{"compound": "LaMnF5", "space_group": "C2/c", "method": "r²SCAN+rVV10", "remark": "not the ground state", "largest spin moment on one atom [μB]": 4.372}